We ran HSE03 on La<sub>6</sub>Al<sub>3</sub>Ga<sub>2</sub>Ge (space group No. 5) (remark: doubtful: the cell and its end members may not have kept one structure) and found that its La<sub>2</sub>AlGa–La<sub>2</sub>AlGe mixing energy (Amm2 endmembers as reference) is -3.136 meV atom⁻¹.